{"formula": "Zr2SnC MAX phase", "xc": "r2SCAN+rVV10", "V/N [Å^3/atom]": 17.9}
{"formula": "manganese tungsten oxide Mn3WO6", "sg": "R-3", "xc": "HSE06 hybrid DFT", "theoretical E_g^dir [eV]": 2.75}